DFT results

crystal	symmetry	theory	V/N [Å³/atom]
Na2HgIn2I6	P-1	r²SCAN+rVV10	45.0